GGA-PBEsol run on LaLuY2O6 (Pm), -3% uniaxial strain along [010] finished: energy relative to the unstrained cell = 3.244 meV/atom, uniaxial stress, positive in tension = -2.600 GPa
r²SCAN run on Pb2ZrTiO6 (I4mm), -0.8% biaxial strain in the (001) plane finished: energy relative to the unstrained cell = 1.218 meV/atom, mean in-plane stress, positive in tension = -1.658 GPa
GGA-PBEsol run on CdZnTe2 (R3m), -1.5% biaxial strain in the (0001) plane finished: energy relative to the unstrained cell = 3.887 meV/atom, mean in-plane stress, positive in tension = -1.298 GPa
CHGNet 0.3.0 (machine-learned potential) run on hexagonal cadmium(II) sulfide, +6.75% [0001]/[1-100] shear strain finished: energy relative to the unstrained cell = 2.851 meV/atom, shear stress = 0.501 GPa